Task: estimate the DFT (PBEsol) result for ordered InSb0.1P0.3As0.6 (P1).
Answer: energy of mixing from In5P2As3 and In5Sb2As3 in the C2 structure 5.899 meV/atom

Q: What does RPBE give for ordered InSb0.3P0.1As0.6 (P1) (remark: doubtful: it includes the strain energy of another functional's geometry)?
A: The energy of mixing from In5P2As3 and In5Sb2As3 in the C2 structure is 6.479 meV/atom.